In$_3$PtAu$_2$ (space group No. 123) was studied in GGA-PBEsol, where its V/N equals 18.9 A^3/atom.

Co$_7$In (space group No. 225) (pressure: 5 GPa) was studied in r²SCAN, where its magnetic moment equals 1.45 Bohr magnetons per atom.

Within GGA-PBEsol, GeCrF$_6$ (space group No. 148) is found to have a v$_t$ (polycrystal) of 2.199 km s⁻¹ and a Debye temperature Θ$_D$ from the average sound velocity of 302.0 K.

LaFeSi (space group P4/nmm) (+3% biaxial strain in the (100) plane, other dimensions held) was studied in r²SCAN, where its mean NN distance equals 2.538 Å, its minimum distance from Si to its nearest neighbors equals 2.317 Å and its longest Si–neighbour distance in the first coordination sphere equals 2.351 Å.